Simulation summary

Calculations on HfNb2Ni4Si8Ta [I4mm, no. 107] with HSE03 (remark: doubtful: it includes the strain energy of another functional's geometry) yield a ΔE_mix vs. P4mm HfNbNi2Si4 and P4mm TaNbNi2Si4 of 2.208 meV per atom.